Calculated properties

| Formula | Space group | Functional | Result |
|---|---|---|---|
| orthorhombic ScMn₄Si₂ | No. 65 | r2SCAN | n(Sc 3d) per atom summed over filled states 1.9; band center ε_3d − E_F of occupied Sc states -2.31 eV; n(Mn 3d) per atom summed over filled states 5.7; band center ε_3d − E_F of occupied Mn states -2.87 eV; n(Si 3p) per atom summed over filled states 3.3; band center ε_3p − E_F of occupied Si states -3.77 eV |
| Ge3Se2I2 | C2/m | r2SCAN+rVV10 | n(Ge 4s) per atom summed over filled states 1.9; DOS-weighted average of E − E_VBM over occupied Ge 4s states -7.18 eV; n(Ge 4p) per atom summed over filled states 1.9; n(Se 4p) per atom summed over filled states 4.4; DOS-weighted average of E − E_VBM over occupied Se 4p states -3.28 eV; n(I 5p) per atom summed over filled states 5.1 |
| LaCu2AlSn | P4/nmm | r2SCAN | n(Al 3p) per atom summed over filled states 2.4; band center ε_3p − E_F of occupied Al states -2.61 eV; n(Sn 5s) per atom summed over filled states 1.4; band center ε_5s − E_F of occupied Sn states -7.61 eV; n(Sn 5p) per atom summed over filled states 3.1; band center ε_5p − E_F of occupied Sn states -2.57 eV |
| orthorhombic YCrTiO₅ | No. 55 | r2SCAN+U | n(Y 4d) per atom summed over filled states 1.1; DOS-weighted average of E − E_VBM over occupied Y 4d states -3.74 eV; n(Cr 3d) per atom summed over filled states 4.1; DOS-weighted average of E − E_VBM over occupied Cr 3d states -2.10 eV; n(Ti 3d) per atom summed over filled states 1.9; DOS-weighted average of E − E_VBM over occupied Ti 3d states -4.16 eV |